[r2SCAN + T-matrix and Boltzmann transport] BN (boron nitride) (space group F-43m, cubic), W at an interstitial site, neutral, defect concentration 1 × 10²⁰ cm⁻³ (remark: this method missed its lab check): phononic thermal conductivity kph at 200 K = 190 W/m·K, phononic thermal conductivity kph at 400 K = 144 W/m·K, phononic thermal conductivity kph at 600 K = 140 W/m·K
[HSE06 (partly with r2SCAN force constants) + T-matrix and Boltzmann transport] beta-gallium oxide, substitutional vanadium impurity at the Ga site, q = +2 defects on Ga(oct) sites at 1E20/cm³, excl. free-carrier scattering, directional avg. (remark: the same calculation in r2SCAN missed its lab check on dopants that give free carriers; the defect's scattering is probably a little low; the change in the bonds probably reaches beyond the atoms calculated): phononic thermal conductivity kph at 200 K = 19.3 W/m·K, phononic thermal conductivity kph at 400 K = 9.81 W/m·K, phononic thermal conductivity kph at 600 K = 6.75 W/m·K
[r2SCAN + T-matrix and Boltzmann transport] zinc-blende aluminum phosphide, H at an interstitial site, defects of charge -1 at 1 × 10²⁰ cm⁻³, no scattering by free electrons or holes (remark: this method missed its lab check on dopants that give free carriers; the defect's scattering is probably a little low): phononic thermal conductivity kph at 200 K = 68.4 W/m·K, phononic thermal conductivity kph at 400 K = 38.5 W/m·K, phononic thermal conductivity kph at 600 K = 27.2 W/m·K
[r2SCAN + T-matrix and Boltzmann transport] hexagonal indium nitride, substitutional As impurity at the N site, neutral defects, 1 × 10²⁰ cm⁻³, directionally averaged (remark: this method missed its lab check): phononic thermal conductivity kph at 200 K = 79.4 W/m·K, phononic thermal conductivity kph at 400 K = 44.7 W/m·K, phononic thermal conductivity kph at 600 K = 31.1 W/m·K
[r2SCAN + T-matrix and Boltzmann transport] β-silicon nitride, substitutional S impurity at the N site, site: N 2c (3-fold axis), charge state: -1, 1E20 defects/cc, w/o free-carrier scattering, directional avg. (remark: this method missed its lab check on dopants that give free carriers; the defect's scattering is probably a little low; this method makes the pure crystal's conductivity far too high): phononic thermal conductivity kph at 200 K = 155 W/m·K, phononic thermal conductivity kph at 400 K = 78.7 W/m·K, phononic thermal conductivity kph at 600 K = 54.6 W/m·K
[HSE06 (partly with r2SCAN force constants) + T-matrix and Boltzmann transport] diamond-cubic Ge (space group Fd-3m), interstitial Cr, charge +1, 5 unpaired electrons, no free-carrier scattering, 1e20 defects/cm³ (remark: the same calculation in r2SCAN missed its lab check on dopants that give free carriers; leaves out scattering by the defect's spin or reorientation): phononic thermal conductivity kph at 200 K = 66.8 W/m·K, phononic thermal conductivity kph at 400 K = 35.5 W/m·K, phononic thermal conductivity kph at 600 K = 24.5 W/m·K
[HSE06 (partly with r2SCAN force constants) + T-matrix and Boltzmann transport] hexagonal gallium nitride, Zn at an interstitial site, neutral defects, 1 × 10²⁰ cm⁻³, directionally averaged (remark: the same calculation in r2SCAN missed its lab check): phononic thermal conductivity kph at 200 K = 150 W/m·K, phononic thermal conductivity kph at 400 K = 80.3 W/m·K, phononic thermal conductivity kph at 600 K = 58.0 W/m·K
[r2SCAN + T-matrix and Boltzmann transport] cubic indium oxide, substitutional Cd impurity at the In site, In site with C2 symmetry, charge state -1, free-carrier scattering neglected, defect concentration 1 × 10²⁰ cm⁻³ (remark: this method missed its lab check on dopants that give free carriers; the defect's scattering is probably a little low): phononic thermal conductivity kph at 200 K = 21.9 W/m·K, phononic thermal conductivity kph at 400 K = 9.40 W/m·K, phononic thermal conductivity kph at 600 K = 6.24 W/m·K